First-principles data

formula	case	functional	remark	preferred charge state in the p-type limit (Fermi level at the GaN VBM) [e]	lowest-energy charge state with the Fermi level at the GaN CBM [e]
O on N's site with added H near the interface of Al2O3 on GaN(0001)	6.2 Å into the GaN from interface 2, the N face, (000-1), of GaN against Al2O3	DFT-r2SCAN	one site in one model; shallow levels aren't counted; the passivant doesn't stay bonded at the defect	2	0.00